DFT results

[r²SCAN+rVV10] Cu(111) (clean surface), surface Cu atom (bonded to 9 Cu, and to C and Co of the adsorbate; 0.1 Å above the adsorbate-free surface's top heavy atom; one of 5 alike) beside intact adsorbed dicobalt hexacarbonyl tert-butylacetylene, adsorbate coverage of 0.67 per nm² (remark: partly dissociated, with a bond stretched by over 18%): smallest bonded Cu–Cu distance = 2.48 Å, d_max(Cu–Cu) = 2.59 Å, copper–carbon bond distance to the adsorbate = 2.10 Å, copper–cobalt bond distance to the adsorbate = 2.52 Å